DFT results

formula, space group, case, theory, remark, result
alpha-tin(II) diphosphate, -, +1.5% biaxial strain in the (001) plane, PET-OMat-S (machine-learned potential), -, strain energy E_s 1.281 meV per atom; mean in-plane stress σ_∥ (positive = tensile) 0.778 GPa
Al2AsSb, R3m, +0.8% biaxial strain in the (10-10) plane, revPBE+D3(BJ), -, strain energy E_s 1.316 meV per atom; mean in-plane stress σ_∥ (positive = tensile) 1.034 GPa
monoclinic ordered Zr₀.₂₅Ti₀.₇₅Si, Pm, -1.2% biaxial strain in the (100) plane, PET-MAD-S 1.6 (machine-learned potential), -, strain energy E_s 4.210 meV per atom; mean in-plane stress σ_∥ (positive = tensile) -3.693 GPa
monoclinic Fe₂Co₂BC, Pm, "+3% uniaxial strain along [100], other dimensions held", PET-OMat-S (machine-learned potential), -, "strain energy E_s 7.844 meV per atom; σ (uniaxial, tension positive) 8.435 GPa"
tetragonal ordered Hf₀.₇₅Zr₀.₂₅O₂, I4̄2m, "+2% biaxial strain in the (001) plane, other dimensions held", PBE, -, strain energy E_s 15.23 meV per atom; mean in-plane stress σ_∥ (positive = tensile) 10.75 GPa
MnFe2, P-3m1, -3% biaxial strain in the (0001) plane, PET-OMat-S (machine-learned potential), -, strain energy E_s 7.285 meV per atom; mean in-plane stress σ_∥ (positive = tensile) -6.904 GPa
monoclinic CoNiSi₄, C2/m, "-4.5% biaxial strain in the (010) plane, other dimensions held", GFN1-xTB (tight binding), -, strain energy E_s 58.06 meV per atom; mean in-plane stress σ_∥ (positive = tensile) -16.87 GPa
Sb₂STe₂, -, "2D sheet, +0.75% biaxial strain in its plane", PET-OMat-S+D3(BJ) (machine-learned potential), -, "strain energy E_s 0.724 meV per atom; average in-plane stress σ_2D (+ tensile, − compressive) 0.511 N/m"
MnFe2Co4Ni5, Pmmm, +1.2% uniaxial strain along [001], MACE-MPA-0 (machine-learned potential), -, "strain energy E_s 0.710 meV per atom; σ (uniaxial, tension positive) 1.721 GPa"
HfO2, P42/nmc, -2% biaxial strain in the (110) plane, revPBE, -, strain energy E_s 11.65 meV per atom; mean in-plane stress σ_∥ (positive = tensile) -8.248 GPa
rhombohedral Ga₈P₃NAs₄, R3m, +0.75% biaxial strain in the (0001) plane, PBE, doubtful: it includes the strain energy of another functional's geometry, strain energy E_s -3.660 meV per atom
rhombohedral Bi₂Te₂S, R3̄m, +2.4% biaxial strain in the (0001) plane, PET-OMAD-S+D3(BJ) (machine-learned potential), -, strain energy E_s 6.128 meV per atom; mean in-plane stress σ_∥ (positive = tensile) 1.289 GPa
Ge3Si3N8, Imm2, -1% biaxial strain in the (001) plane, PBEsol, -, strain energy E_s 2.783 meV per atom; mean in-plane stress σ_∥ (positive = tensile) -4.844 GPa
Al8P7As, Pmm2, "+2% uniaxial strain along [010], other dimensions held", MACE-MPA-0 (machine-learned potential), -, "strain energy E_s 4.239 meV per atom; σ (uniaxial, tension positive) 3.188 GPa"
monoclinic SrCaNi₄As₄, C2/m, +2% uniaxial strain along [100], SevenNet-0 (machine-learned potential), -, "strain energy E_s 1.353 meV per atom; σ (uniaxial, tension positive) 1.169 GPa"
alpha-quartz germanium oxide, -, -1.5% uniaxial strain along [1-100], PBEsol, -, "strain energy E_s 0.626 meV per atom; σ (uniaxial, tension positive) -0.699 GPa"
monoclinic ordered Sn₀.₂₅Ge₀.₅Si₀.₂₅, Cm, +1.5% uniaxial strain along [100], PET-OMat-S (machine-learned potential), -, "strain energy E_s 1.801 meV per atom; σ (uniaxial, tension positive) 1.518 GPa"
tetragonal Ba₃ZrTi₂O₉, P4mm, +1.5% biaxial strain in the (001) plane, PBEsol, -, strain energy E_s 5.029 meV per atom; mean in-plane stress σ_∥ (positive = tensile) 4.460 GPa
hexagonal NaAuTe, P6₃/mmc, +1% uniaxial strain along [0001], PBE, -, "strain energy E_s 0.125 meV per atom; σ (uniaxial, tension positive) 0.234 GPa"
orthorhombic In₂GaAsSb₂, Pmn2₁, +2.4% uniaxial strain along [100], PBEsol, -, "strain energy E_s 3.395 meV per atom; σ (uniaxial, tension positive) 1.449 GPa"
AgCd2FeTe4, Cm, "+3% biaxial strain in the (001) plane, other dimensions held", PBE, doubtful, strain energy E_s 13.49 meV per atom
AgTe2Se, I4/mmm, -3% uniaxial strain along [001], WC, doubtful, strain energy E_s 6.586 meV per atom
trigonal MgCdZn₂O₄, P3m1, "+2.25% biaxial strain in the (11-20) plane, other dimensions held", SevenNet-l3i5 (machine-learned potential), -, strain energy E_s 10.56 meV per atom; mean in-plane stress σ_∥ (positive = tensile) 5.391 GPa
In4Te2SeS, Cm, "-2.25% biaxial strain in the (100) plane, other dimensions held", PBE, -, strain energy E_s 6.180 meV per atom; mean in-plane stress σ_∥ (positive = tensile) -1.478 GPa